Calculated properties

formula	symmetry	system	method	remark	result
in-plane Ta diffusion at the Rh(111)/TiN(111) coincidence interface (Ti-terminated TiN)	-	16:13 supercell match, relative rotation 13.9°, with the strain (-0.4% and -0.4%) applied to TiN	RPBE	the same calculation in r2SCAN missed its lab check; an idealized interface; metastable, as the host can rebuild around the defect	relative energy of the substitutional Ta–vacancy pair on Rh sites, referenced to the most stable Ta state there 1.24 eV
interstitial H near the interface of monoclinic ZrO2(001) on amorphous SiO2	-	0.7 Å into the amorphous SiO2 from interface 1, bonded to 1 O at charge +1, bonded to 1 Si at charge -1, Fermi level at the VBM of monoclinic ZrO2, against H2 molecules	DFT-r2SCAN	one site in one model; its depth differs with its charge; not checked against measurements	defect formation energy E_f for q = +1 -3.14 eV
indium(III) phosphide (InP)	-	V_P–Mg_In complex, charge +1, spin 1/2, about C3v symmetry, nucleus: P with 4 In at 2.52 to 2.59 Å, 2.52 Å from the atom with the most spin, mean of 3 alike	DD-PBE0 on HSE06 geometries	this charge is never the stable one; the isotropic part lacks core polarization	A_iso(³¹P) 12.4 MHz; dipolar ³¹P hyperfine coupling T (A∥ = A_iso + 2T) 9.73 MHz
the reactant complex of the gas-phase ligand exchange WO2Cl2 + Al(C2H5)3 → WO2(C2H5)Cl + Al(C2H5)2Cl	-	singlet	ωB97M-V//ωB97X-D3(BJ)	not checked against measurements	enthalpy relative to the separated reactants at 298 K -65.1 kJ mol⁻¹
elementary step *Si2H6 → 2 *SiH3 on Mo(110) in the presence of 1.7 preadsorbed (CH3)3CN species per nm²	-	slab area 1.75 × 10⁻¹⁴ cm² per cell	optB88-vdW//rev-vdW-DF2	not checked against measurements; an adsorbed state may be short-lived; only a state on top of the layer, and a chemisorbed one may have been missed; it may split as it lands	reaction energy relative to isolated adsorbed species, without coadsorbate interactions -3.83 eV
amorphous In-Ga-Zn-O (In:Ga:Zn = 1:1:2)	-	O atom (bonded to 3 In and 1 Zn; 3.66 Å from the defect) at an O vacancy holding two H (charge +2; as one H on metal and a hydroxyl; the missing O was bonded to 1 Ga and 2 Zn; nearest metals Ga at 1.9 Å, Zn at 2.0 Å, Zn at 2.5 Å, Ga at 3.3 Å and Zn at 3.4 Å)	LAK on r²SCAN geometries	such values missed their lab check; a learned potential made the glass	¹⁷O quadrupole coupling constant (C_Q) -2.00 MHz
wurtzite AlN	P63mc	Hf on Al's site next to S on N's site, charge +1, spin 1/2, about Cs symmetry, nucleus: Al with 4 N at 1.86 to 1.90 Å, 3.23 Å from the atom with the most spin, mean of 2 alike	DD-PBE0 on HSE06 geometries	-	e²qQ/h of ²⁷Al -2.92 MHz; atomic spin population (Voronoi partitioning) 0.006 electrons
zinc-blende ZnS	No. 216	point defect Ni_i	DD-RSH-CAM	a lower state may be missing; a further charge may be stable; this method missed its lab check	most positive thermodynamically stable charge state 2 e; lowest thermodynamically stable charge state 0.00 e